KNaCd2BiAs (space group Imm2) / HSE06 (remark: doubtful: it includes the strain energy of another functional's geometry) / energy of mixing from KNaCd2Bi2 and KNaCd2As2 in the P4mm structure: 13.99 meV/atom
K2Na2Cd4Bi3As (space group I4mm) / LDA (remark: doubtful: it includes the strain energy of another functional's geometry) / energy of mixing from KNaCd2Bi2 and KNaCd2As2 in the P4mm structure: 15.21 meV/atom